{"compound": "antiperovskite AlSc3N", "system": "neutral point defect Al_N, 40-atom simulation cell", "method": "PBEsol", "near-Fermi-level density of states (DOS, window half-width ≈ 0.4 eV) [states/eV per atom]": 0.470}
{"compound": "NiAs-type SnCu", "space_group": "P63/mmc", "system": "Au substituting for Cu, 6.25% Au", "method": "LDA", "lattice constant a [angstrom]": 4.092, "c [angstrom]": 4.973, "avg. dopant–NN distance (8 neighbors) [angstrom]": 2.709, "relative change in volume per atom [%]": 1.518}
{"compound": "BiSbSe2Te", "space_group": "C2/m", "method": "PBE+D3(BJ)", "ΔEf [eV atom⁻¹]": -0.3}
{"compound": "NiCoGeSi", "space_group": "P21/m", "method": "LDA", "near-Fermi-level density of states (DOS, window half-width ≈ 0.2 eV) [states/eV per atom]": 0.402}